Computed values

According to r2SCAN meta-GGA, Ba1 Mg2 O8 P2 in P-3, trigonal has a cell volume per atom of 15.2 Å³ per atom. According to PET-OMat-S (machine-learned potential), Hf1 In1 Te2 in R-3m, rhombohedral has a Hill-averaged shear modulus GH of 9.29 GPa, a Hill-averaged Young's modulus of 24.73 GPa, an elastic stiffness c11 of 48.04 GPa, an elastic stiffness c12 of 9.02 GPa, an elastic stiffness c13 of 12.84 GPa and an elastic stiffness c33 of 56.07 GPa. According to vdW-DF3-opt1, Cu4 La1 Sn2 in I4/mcm, tetragonal has a ΔHf of -0.29 eV atom⁻¹. At the SCAN+rVV10 level, Ga1 Ni1 Zr4 in P4/mcc, tetragonal (under an applied pressure of 12 GPa) shows a computed electronic band gap of 0.00 eV. According to DD-r2SCANH, C5H10N2O5 in C2/c, monoclinic (under an applied pressure of 0.5 GPa) has a computed Eg^dir of 8.961 eV. According to r2SCAN-L, TaMoCo5Ni in P4/mmm has a magnetic moment per atom of 0.21 μ_B/atom. At the vdW-DF2 level, Al1 Sc3 in Pm-3m, cubic (constrained to the Sc3Sn lattice) shows an elastic stiffness c44 of 36.24 GPa, a νH of 0.220, a speed of sound (longitudinal, polycrystalline) of 5.595 km/s, a polycrystalline transverse sound velocity of 3.351 km/s and a θD from elastic constants of 383.7 K. At the r2SCAN meta-GGA level, ordered Sn0.5Ge0.5P in I-42d, tetragonal shows a density of 4.629 g cm⁻³, an average nearest-neighbor distance ⟨dNN⟩ of 2.456 Å, a length of lattice vector a of 6.596 Å, a c lattice constant of 8.354 Å and an average distance from the Sn site to its 4 nearest neighbors of 2.798 Å. According to DFT (PBEsol), Br6 Ni1 Pb1 in R-3, rhombohedral has a cell volume per atom of 27.2 Å³ per atom. At the PET-OMat-S (machine-learned potential) level, MnAg10 in C2/m shows a cell volume per atom of 17.6 Å³ per atom. According to WC, CsKTeSe in P3m1 (+2.4% uniaxial strain along [11-20]) has an electron band mass of 0.37 m_0. According to MACE-MPA-0 (machine-learned potential), ordered Sc2Te0.75Se2.25 in C2, monoclinic has a ΔHf of -1.59 eV atom⁻¹. At the r2SCAN meta-GGA level, C4H7BrINTe2 in Cc, monoclinic (+2% strain along [001], no Poisson relaxation) (remark: doubtful: a control may not isolate what it is meant to, or may not be quite as described) shows a computed electronic band gap of 1.95 eV. According to r2SCAN meta-GGA, LaPb2BiO6 in R-3 has a density of 8.571 g cm⁻³, an average nearest-neighbor distance ⟨dNN⟩ of 2.231 Å, a length of lattice vector a of 6.287 Å, a c lattice constant of 14.57 Å and an average distance from the Pb site to its 3 nearest neighbors of 2.544 Å. According to HSE06 hybrid DFT, Se2 Sr2 Te1 in I4/mmm, tetragonal (under an applied pressure of 3 GPa) has a cell volume per atom of 28.8 Å³ per atom. At the r2SCAN meta-GGA level, Ca2 Cs1 Rb1 Sb2 in P4mm, tetragonal shows a computed Eg^dir of 2.037 eV. At the PET-MAD-S 1.6 (machine-learned potential) level, Be8HfSc3 in Fmmm shows a cell volume per atom of 13.9 Å³ per atom. At the DFT (PBEsol) level, Cr2 Mo1 N4 V1 in P-6m2, hexagonal (under biaxial strain of -2.25% in the (0001) plane, other dimensions fixed) shows a computed electronic band gap of 0.00 eV. At the HSE06 hybrid DFT level, Be1 Se2 in Pnnm, orthorhombic shows a maximum first-shell bond length around selenium of 2.460 Å. At the PBEsol+D3 level, Cd1 Cu3 Mg1 Sn1 in P63mc, hexagonal (remark: doubtful: it includes the strain energy of another functional's geometry) shows a ΔHf of -0.07 eV atom⁻¹. According to rev-vdW-DF2, SnTeSe in P-3m1 has a length of lattice vector a of 4.056 Å, a c lattice constant of 23.57 Å, a density of 6.434 g cm⁻³ and an average nearest-neighbor distance ⟨dNN⟩ of 2.898 Å. According to r2SCAN meta-GGA, Cd4 Ga6 O12 S1 in I-43m, cubic has an electron band mass of 0.27 m_0. At the r2SCAN meta-GGA level, Ag2 Al1 Ga1 Ge1 O6 in C2, monoclinic shows a computed electronic band gap of 1.68 eV. At the PET-OMat-S (machine-learned potential) level, ordered CdS0.8Se0.2 in I4/m, tetragonal shows a wavenumber of the lowest-lying optical phonon at the Brillouin zone centre (negative if imaginary) of 56.09 1/cm.